Calculated properties

CNAS (Ca3Al3NbSi2O14) was studied in r2SCAN, where its electron DOS effective mass equals 7.3 m_0, its effective DOS N_c (T = 300 K) equals 5e+20 cm⁻³, its energy separation to the next conduction band equals 0.01 eV, its hole effective mass m_p* equals 5.3 m_0, its density of states effective mass of holes equals 8.4 m_0 and its N_v at 300 K equals 6.1e+20 cm⁻³.
Within r2SCAN+U, NiCrO3 [P-1] is found to have an electron DOS effective mass of 6.8 m_0, an effective DOS N_c (T = 300 K) of 4.4e+20 cm⁻³, an energy of the next same-spin conduction band above the lowest conduction band of 0.02 eV, a hole effective mass m_p* of 2.0 m_0, a density of states effective mass of holes of 3.3 m_0 and a N_v at 300 K of 1.5e+20 cm⁻³.
strontium tellurite (SrTeO3) [Pnma, No. 62] was studied in r2SCAN, where its electron DOS effective mass equals 5.8 m_0, its effective DOS N_c (T = 300 K) equals 3.5e+20 cm⁻³, its energy separation to the next conduction band equals 0.00 eV, its hole effective mass m_p* equals 1.5 m_0, its density of states effective mass of holes equals 1.7 m_0 and its N_v at 300 K equals 5.6e+19 cm⁻³.
C12H38B4N2O6 [P-1, No. 2] was studied in r2SCAN+rVV10, where its electron DOS effective mass equals 2.0 m_0, its effective DOS N_c (T = 300 K) equals 7e+19 cm⁻³, its energy separation to the next conduction band equals 0.25 eV, its hole effective mass m_p* equals 16 m_0, its density of states effective mass of holes equals 12 m_0 and its N_v at 300 K equals 1e+21 cm⁻³.
Within r2SCAN+rVV10, K3PdCl5 [P4/mbm, No. 127] is found to have an electron DOS effective mass of 8.8 m_0, an effective DOS N_c (T = 300 K) of 6.6e+20 cm⁻³, an energy separation to the next conduction band of 0.00 eV, a hole effective mass m_p* of 3.3 m_0, a density of states effective mass of holes of 3.7 m_0 and a N_v at 300 K of 1.8e+20 cm⁻³.
KAgZnS2 [Cmme] was studied in r2SCAN+rVV10, where its electron DOS effective mass equals 0.39 m_0, its effective DOS N_c (T = 300 K) equals 6.2e+18 cm⁻³, its energy separation to the next conduction band equals 0.76 eV, its hole effective mass m_p* equals 0.66 m_0, its density of states effective mass of holes equals 0.91 m_0 and its N_v at 300 K equals 2.2e+19 cm⁻³.
Fr2PbO3 [Cmcm] was studied in r2SCAN, where its electron DOS effective mass equals 0.37 m_0, its effective DOS N_c (T = 300 K) equals 5.6e+18 cm⁻³, its energy separation to the next conduction band equals 1.84 eV, its hole effective mass m_p* equals 8.9 m_0, its density of states effective mass of holes equals 12 m_0 and its N_v at 300 K equals 1.1e+21 cm⁻³.
Within r2SCAN+rVV10, PbBiS2F [P4/nmm] is found to have an electron DOS effective mass of 1.6 m_0, an effective DOS N_c (T = 300 K) of 5.3e+19 cm⁻³, an energy separation to the next conduction band of 0.00 eV, a hole effective mass m_p* of 0.26 m_0, a density of states effective mass of holes of 1.2 m_0 and a N_v at 300 K of 3.5e+19 cm⁻³.